Computed values

## near-interface O vacancy with incorporated H in the Si$_{4}$O$_{5}$N$_{2}$/Si(001) stack, 4.7 Å into the amorphous Si4O5N2 from interface 1
HSE results
remark: one site in one model; not checked against measurements
H dissociation energy to an interstitial site 4.3 Å into a-Si$_{4}$O$_{5}$N$_{2}$, E$_{F}$ at the silicon midgap (positive if bound): 1.98 eV
H binding energy (positive if bound) relative to interstitial H 4.3 Å into amorphous Si$_{4}$O$_{5}$N$_{2}$, Fermi level at the CBM of Si: 1.60 eV